{"compound": "Ti2MoNi9", "space_group": "P4/mmm", "system": "Ag dopant on a Ni site (Ag_Ni) (site 3 of 4), 1/36 substitution", "method": "r2SCAN meta-GGA", "cell parameter a [Å]": 3.609, "cell parameter along the c axis [Å]": 10.77, "doped-site bond distance d_avg, averaged over the 12 nearest neighbours [Å]": 2.615, "relative change in volume per atom [%]": 1.538}